Simulation summary

bare Co(0001), surface Co atom (bonded to 9 Co, and to As of the adsorbate; 0.1 Å above the adsorbate-free surface's top heavy atom) beside intact adsorbed AsH3, coverage 1.19 per nm² by PBEsol ΔSCF on r2SCAN+rVV10 geometries (remark: its lab check passed, but had no case like this; its calibration, in a metal, may not carry over; at best metastable, as a reacted form is lower; about the mean of a spin-split line) -> core-level Co 2p3/2 binding energy (from the Fermi level, calibrated to one measured line) 778.29 eV